Calculated properties

At the LAK on r²SCAN geometries level, an In atom (neighbours O at 2.11, 2.11, 2.13, 2.14 and 2.14 Å; nearest metal Ga at 2.98 Å; 2.37 Å from the defect) at an O vacancy (charge +1; the missing O was bonded to 3 In and 1 Zn; nearest metals In at 2.1 Å, In at 2.3 Å, In at 2.4 Å, Zn at 2.4 Å and Zn at 3.0 Å) in InGaZnO₄ in the amorphous state (remark: not checked against measurements; a learned potential made the glass; it may ionize in a larger cell; the isotropic part lacks core polarization; this form is never the stable one in HSE06) shows an isotropic hyperfine parameter a for In-115 of 229 MHz, a ¹¹⁵In A-tensor principal value (smallest by absolute value) of 217 MHz, an intermediate-magnitude principal value of the ¹¹⁵In hyperfine tensor of 218 MHz and a principal value of A(¹¹⁵In) with the largest magnitude of 252 MHz.
At the HSE06-D3(BJ)//r²SCAN+rVV10 level, the reaction Ru(C5H5)(CO)2* + H2 → RuH(CO)2* + CpH on amorphous SiO2 with 4.1 OH per nm², carrying the product of O-H* + RuCpEt(CO)2 → O-Ru(C5H5)(CO)2* + C2H6 (1.45 nm² cell) (remark: not checked against measurements; one patch of a glass that a learned potential made; the precursor's own reaction is doubtful; the slab has a lower form) shows an activation barrier from the adsorbed state of 1.91 eV, a transition-state energy referenced to the reactants at infinite separation of 1.80 eV and a ΔE_rxn (separated reactants → separated products) of 1.26 eV.